Task: estimate the optB88-vdW//r2SCAN+rVV10 result for (cyclopentadienyl)tris(dimethylamido)hafnium adsorbed on a full inhibitor layer of butanoic acid (bound by nPrCOOH + NH2* → C4H7O2* + NH3; 4.3 per nm²), less one molecule per cell, on a-Si$_3$N$_4$ with an areal density of 4.3 per nm² for NH$_2$ and 4.3 per nm² for NH (1.16 nm² cell) (remark: not checked against measurements; one patch of a glass that a learned potential made; the slab has a lower form).
Answer: adsorption energy for molecular (undissociated) adsorption, negative if favorable -1.13 eV

Q: What does ωB97M-V//r2SCAN+rVV10 give for dicarbonyl(cyclopentadienyl)cobalt adsorbed on a full inhibitor layer of bis(dimethylamino)dimethylsilane (bound by SiMe2(NMe2)2 + H* → SiC4H12N* + C2H7N; 2.1 per nm²), less one molecule per cell, on amorphous SiO$_2$ with 4.1 OH/nm² (1.45 nm² cell) (remark: not checked against measurements; one patch of a glass that a learned potential made; the reference layer relaxed to a lower form; the slab has a lower form)?
A: The adsorption energy for molecular (undissociated) adsorption, negative if favorable is -0.72 eV.

Q: What does r2SCAN+rVV10 give for tricarbonyl(2,3-dimethylbutadiene)ruthenium adsorbed on hydroxylated monoclinic HfO$_2$(-111) surface with 2.3 terminal and 2.3 bridging OH groups per nm² (1.31 nm² cell) (remark: not checked against measurements)?
A: The adsorption energy for molecular (undissociated) adsorption, negative if favorable is -1.13 eV.

Q: What does r2SCAN+rVV10 give for MoCl5 adsorbed on a full inhibitor layer of butanethiol (bound by BuSH → C4H9S* + ½ H2; 6.1 per nm²) on clean tungsten (110) surface (1.48 nm² cell) (remark: not checked against measurements; the adsorbed precursor is ionized, so this holds only at about one per cell)?
A: The adsorption energy for molecular (undissociated) adsorption, negative if favorable is -1.62 eV.

Task: estimate the rev-vdW-DF2//r2SCAN+rVV10 result for MoO2Cl2 adsorbed on a full inhibitor layer of (dimethylamino)trimethylsilane (bound by SiMe3(NMe2) → SiC5H14N* + ½ H2; 2.2 per nm²) on clean ruthenium (10-10) surface (0.92 nm² cell) (remark: not checked against measurements; its electronic state is in doubt; r2SCAN+rVV10's magnetism here may be an artefact).
Answer: adsorption energy for molecular (undissociated) adsorption, negative if favorable -3.40 eV

Q: What does rev-vdW-DF2//r2SCAN+rVV10 give for dimethylbis(methylcyclopentadienyl)hafnium adsorbed on a full inhibitor layer of aniline (bound by aniline → C6H6N* + ½ H2; 5.4 per nm²), less one molecule per cell, on clean copper (111) surface (1.48 nm² cell) (remark: not checked against measurements)?
A: The adsorption energy for molecular (undissociated) adsorption, negative if favorable is -0.61 eV.

Task: estimate the r2SCAN+rVV10 result for bis(ethylcyclopentadienyl)ruthenium adsorbed on a full inhibitor layer of 1,3-diisopropylimidazol-2-ylidene (bound by IiPr → C9H15N2* + ½ H2; 1.7 per nm²) on bare TiN(100) (1.78 nm² cell) (remark: not checked against measurements).
Answer: adsorption energy for molecular (undissociated) adsorption, negative if favorable -0.93 eV

Task: estimate the optB88-vdW//r2SCAN+rVV10 result for bis(ethylcyclopentadienyl)ruthenium adsorbed on a full inhibitor layer of aniline (bound by aniline → C6H6N* + ½ H2; 3.9 per nm²), less one molecule per cell, on Mo(110) with a (2×1) array of threefold-coordinated O adatoms at a coverage of 0.5 ML (1.82 nm² cell) (remark: not checked against measurements).
Answer: adsorption energy for molecular (undissociated) adsorption, negative if favorable -0.97 eV

Task: estimate the optB88-vdW//r2SCAN+rVV10 result for MoO2Cl2 adsorbed on a full inhibitor layer of bis(dimethylamino)dimethylsilane (bound by SiMe2(NMe2)2 → SiC4H12N* + C2H6N*; 1.3 per nm²), less one molecule per cell, on bare C54-TiSi2(001) (1.57 nm² cell) (remark: not checked against measurements; its electronic state is in doubt; the slab has a lower form).
Answer: adsorption energy for molecular (undissociated) adsorption, negative if favorable -4.86 eV